Simulation summary

Calculations on Y<sub>4</sub>SnSbSeS [P2/m] with GGA-PBEsol yield a density of states within about 0.4 eV of the Fermi level of 0.345 states/eV per atom, a shear modulus (Hill average) of 40.66 GPa, a Young's modulus (Hill average) of 102.6 GPa, a highest zone-centre vibration of the computed cell of 233.0 cm⁻¹, an energy of mixing from Y4SnSbSe2 and Y4SnSbS2 in the P2/m structure of 3.146 meV/atom and a Poisson's ratio (Hill average) of 0.262.
With r2SCAN meta-GGA, we obtain for Sc<sub>2</sub>Co<sub>3</sub>Ga [P6<sub>3</sub>/mmc] a density of states within about 0.4 eV of the Fermi level of 0.650 states/eV per atom, a spin polarisation near the Fermi level of -27.65 % and a largest spin moment on one atom of 1.684 μB.
With HSE06 hybrid DFT, we obtain for Au3Ag12Cu [P4/mmm] (remark: doubtful) a density of states within about 0.4 eV of the Fermi level of 0.249 states/eV per atom.
Calculations on A15 V3Ir [Pm-3n] with HSE06 hybrid DFT yield a density of states within about 0.4 eV of the Fermi level of 0.412 states/eV per atom.
With r2SCAN meta-GGA, we obtain for W<sub>5</sub>Mo<sub>3</sub> [R32] a density of states within about 0.4 eV of the Fermi level of 0.460 states/eV per atom.
Calculations on InGaS<sub>2</sub> [I4/mcm] with HISS (remark: doubtful: the average over energy may be far from the value at the Fermi level itself, and can even change the other way) yield a density of states within about 0.4 eV of the Fermi level of 0.035 states/eV per atom.
With r2SCAN meta-GGA, we obtain for a neutral Zn-site vacancy (V<sub>Zn</sub>) (site 2 of 3) in Pt<sub>4</sub>AgZn<sub>5</sub> [P4/mmm] (supercell of 40 atoms) a density of states within about 0.4 eV of the Fermi level of 0.230 states/eV per atom.
Calculations on a substitutional Re impurity at the Nb site (Re<sub>Nb</sub>) in D022 NbAl<sub>3</sub> (site fraction 1/9) with HSE06 hybrid DFT yield a density of states within about 0.4 eV of the Fermi level of 0.176 states/eV per atom.
With r2SCAN+SOC, we obtain for a neutral Pd-site vacancy (v<sub>Pd</sub>) in V<sub>2</sub>Pd<sub>2</sub>C [R-3m] (supercell of 35 atoms) a density of states within about 0.4 eV of the Fermi level of 0.867 states/eV per atom.
With r2SCAN+SOC, we obtain for Ta<sub>2</sub>Nb<sub>3</sub>Ru<sub>5</sub> [P2/m] a density of states within about 0.4 eV of the Fermi level of 0.558 states/eV per atom.
With r2SCAN+D3(BJ), we obtain for a substitutional As impurity at the Ge site (As<sub>Ge</sub>) in PdPtGe [P6<sub>3</sub>mc] (site fraction 1/12) a density of states within about 0.4 eV of the Fermi level of 0.329 states/eV per atom.
With r2SCAN meta-GGA, we obtain for neutral B at an interstitial site (B<sub>i</sub>) in Sr<sub>2</sub>Mg<sub>3</sub>GaSn<sub>4</sub> [P-4m2] (supercell of 30 atoms) a density of states within about 0.4 eV of the Fermi level of 0.269 states/eV per atom.
Calculations on Br substituting for Se (site 1 of 6) in TaWSSe3 [Cm] (1 in 12) with rVV10 yield a density of states within about 0.4 eV of the Fermi level of 0.277 states/eV per atom.
Calculations on Mg2Pd5Al [Pbam] with GGA-PBEsol yield a density of states within about 0.4 eV of the Fermi level of 0.241 states/eV per atom, a shear modulus (Hill average) of 59.16 GPa, a Young's modulus (Hill average) of 156.2 GPa, a Poisson's ratio (Hill average) of 0.320, a longitudinal speed of sound in a polycrystal of 5.099 km/s and a transverse speed of sound in a polycrystal of 2.624 km/s.
Calculations on Ti9FeAu17 [I4mm] with HISS yield a density of states within about 0.4 eV of the Fermi level of 0.247 states/eV per atom.
With HSE06 hybrid DFT, we obtain for CrNiP [P-62m] a density of states within about 0.4 eV of the Fermi level of 0.196 states/eV per atom, a spin polarisation near the Fermi level of 25.26 % and a largest spin moment on one atom of 3.112 μB.
Calculations on Zr<sub>6</sub>Ti<sub>12</sub>O [R-3m] with r2SCAN+SOC yield a density of states within about 0.4 eV of the Fermi level of 1.068 states/eV per atom.
With MS-B86bl, we obtain for a neutral W-site vacancy (V<sub>W</sub>) (site 1 of 2) in NbW<sub>2</sub>MoS<sub>8</sub> [Pmm2] (supercell of 24 atoms) a density of states within about 0.4 eV of the Fermi level of 0.538 states/eV per atom.
Calculations on Ta<sub>4</sub>GaTe<sub>4</sub>Se<sub>4</sub> [F-43m] with r2SCAN meta-GGA yield a density of states within about 0.4 eV of the Fermi level of 0.588 states/eV per atom.
With GGA-PBEsol, we obtain for Fe substituting for Ni in Sr2NiSi3 [Pmm2] (1 in 4) a density of states within about 0.4 eV of the Fermi level of 0.468 states/eV per atom, a spin polarisation near the Fermi level of -8.83 %, a net spin moment of the cell of 1.79 μB and a largest spin moment on one atom of 1.720 μB.
With r2SCAN meta-GGA, we obtain for a substitutional Ga impurity at the In site (Ga<sub>In</sub>) in Y<sub>4</sub>Ru<sub>3</sub>In [P4/mmm] (site fraction 1/4) a density of states within about 0.4 eV of the Fermi level of 0.526 states/eV per atom.
With r2SCAN meta-GGA, we obtain for a substitutional Ni impurity at the Au site (Ni<sub>Au</sub>) in LaAuZn<sub>2</sub>Ge [I4mm] (site fraction 1/5) a density of states within about 0.4 eV of the Fermi level of 0.379 states/eV per atom.
With GGA-PBEsol, we obtain for a substitutional Cu impurity at the Au site (Cu<sub>Au</sub>) (next to 11 Au and 1 Ir) in IrAu<sub>8</sub> [I4/mmm] (6.25% Cu-doped) a density of states within about 0.4 eV of the Fermi level of 0.541 states/eV per atom.
With HSE06 hybrid DFT, we obtain for a substitutional Ti impurity at the Nb site (Ti<sub>Nb</sub>) in MgNbPd<sub>6</sub> [P4/mmm] (site fraction 1/4) a density of states within about 0.4 eV of the Fermi level of 0.355 states/eV per atom.